Calculated properties

Task: estimate the PBEsol at r2SCAN's lattice result for interstitial F next to interstitial O in diamond cubic Si (Fd-3m) (charge -1, Cs symmetry).
Answer: mean O–Si distance over 2 neighbors of the defect O atom in a 64-site cell with one k-point 1.661 angstrom and F-Si bond distance at the defect in the 64-site cell with one k-point 1.875 angstrom

Task: estimate the r2SCAN result for the O-Mg pair (O_N–Mg_Si) in beta-trisilicon tetranitride (q = -1, point group Cs).
Answer: average distance between the defect O atom and 2 neighboring Si atoms 1.686 angstrom and net μ_spin 0 μ_B